Within GGA-PBE, green phase BaY2CuO5 (remark: in its own antiferromagnetic order) is found to have a magnetic moment of 0.00 μB per atom.
Within RPBE, Co4Nb2O9 (space group P-3c1) (remark: in its own antiferromagnetic order) is found to have a magnetic moment of 0.00 μB per atom.